Computed values

With DD-PBE0, we obtain for a neutral F vacancy in Mn2SnF6 (P-31m) (27-atom cell) (remark: doubtful) a calculated widest gap in the density of states around E_F of 2.734 eV. Calculations on substitutional Pd on the Ni site (Pd_{Ni}) in ordered PtNiGe0.5Si0.5 (#99) (1 in 8) with DFT-HSE06 yield a DOS near E_F (about ±0.4 eV) of 0.114 states/eV per atom. Calculations on Hf substituting for Y in YNiAl5 (P4/mmm) (1 in 4) with DFT-HSE06 yield an energy of substitution of 0.24 eV. Calculations on the (110) surface of Co2Pt2Cu (Imm2) (6.4 Å film) with DFT-PBEsol yield a magnetization M of 0.88 μ_B/atom. With PBEsol+SOC, we obtain for LaCeInGe2 (Cmmm) a magnetization M of 0.12 μ_B/atom. With vdW-DF3-opt2, we obtain for In4AlSb5 (I-4m2) an enthalpy of formation of -0.08 eV atom⁻¹. Calculations on a CuCaBaO3(100) slab (#12) (18.6 Å film) with DFT-HSE06 (remark: doubtful) yield an E_vac − E_F of 1.91 eV. Calculations on Sc8C4Sb2AsP (#44) with PET-OMat-S (machine-learned potential) yield a volume of 17.1 A^3/atom. With DFT-HSE06, we obtain for the (110) surface of Mg2SSe (I-42d) (6.1 Å film) a VBM depth below vacuum of 6.57 eV. Calculations on a neutral vacant Cu site (Va_{Cu}) (site 1 of 3) in Cu9Zr2Y (#166) (36-atom cell, from the pure elements) with DFT-HSE06 (remark: doubtful: it includes the strain energy of another functional's geometry) yield an E_form of 2.03 eV. Calculations on substitutional Se on the Sb site (Se_{Sb}) (site 1 of 4) in Al6NAsSb4 (#5) (1 in 16) with DFT-r2SCAN yield a lattice parameter along the a axis of 5.757 angstrom, a cell length b of 17.13 angstrom, a c-axis length of 5.783 angstrom, an average bond length at the dopant site (4 nearest neighbors) of 2.542 angstrom and a relative change in mean atomic volume of -0.818 %. With SevenNet-l3i5 (machine-learned potential), we obtain for a neutral Si vacancy in TaNb2Si2 (P4/mbm) (30-atom cell, from the pure elements) an E_form of 2.35 eV. With r²SCAN+SOC, we obtain for an ordered Hf0.5Zr0.5Zn2(100) slab (#71) (8.5 Å film) a DOS near E_F (about ±0.2 eV) of 0.972 states/eV per atom. Calculations on Ga substituting for Hg in NiHgF6 (R-3) (1 in 4) with DFT-r2SCAN yield an energy of substitution of -4.63 eV. Calculations on neutral antisite Nb on the Ru sublattice (Nb_{Ru}) (next to 4 Al, 3 Nb and 1 Ti) in Al3Ru6NbTi2 (#164) (36-atom cell) with OFR2 yield a DOS near E_F (about ±0.4 eV) of 0.561 states/eV per atom. Calculations on a MnNbTaB4(010) slab (#44) (8.0 Å film) with DFT-PBEsol yield an E_vac − E_F of 4.84 eV. With DFT (LDA), we obtain for a slab cut parallel to the (100) plane of Bi2In3Ba2 (about 12 Å thick (on the ordered crystal's own axes), with Sb for the outermost Bi) an E_vac − E_F of 3.56 eV. With DFT-PBEsol, we obtain for GaZn3La4 (#166) a volume of 25.2 A^3/atom. With DFT-PBEsol, we obtain for substitutional H on the O site (H_{O}) (2-fold site) in zinc molybdate (ZnMoO4) (#13) (1 in 16) (remark: doubtful) a calculated widest gap in the density of states around E_F of 1.816 eV. Measurements on undoped ZnMoO4 (wolframite, P2/c) find a band gap of 3.22 eV. With DFT-r2SCAN, we obtain for strontium thioaluminate (SrAl2S4) (#66) a VRH shear modulus G of 25.32 GPa, a Hill Young's modulus E_H of 62.84 GPa, a Poisson's ratio (Voigt–Reuss–Hill average) of 0.241, a polycrystalline longitudinal elastic wave velocity v_l of 5.238 km s⁻¹, a v_t (polycrystal) of 3.060 km s⁻¹ and a Debye temperature from elastic wave velocities of 351.9 K. With DFT-r2SCAN, we obtain for a neutral vacant Sc site (Va_{Sc}) in Bi2Sc2K2Se (#139) (35-atom cell) (remark: doubtful: the cell, or its vacuum, may be too small for this result) a largest displacement of a host atom of 0.509 angstrom. Calculations on a neutral vacant W site (Va_{W}) in WTi2Si2 (#127) (30-atom cell) with DFT-r2SCAN yield a DOS near E_F (about ±0.4 eV) of 0.466 states/eV per atom. Calculations on an AlPt2MgCa(100) slab (#119) (6.1 Å film) with DFT-r2SCAN yield an avg. NN distance r_NN of 2.609 angstrom, a film thickness measured between the outermost atomic centers of 4.310 angstrom and a minimum distance between any two atoms of 2.459 angstrom. With vdW-DF, we obtain for the (110) surface of IrPtSi (F-43m) (6.0 Å film) (remark: doubtful: it includes the strain energy of another functional's geometry) a γ_surf of 1.88 J/m^2.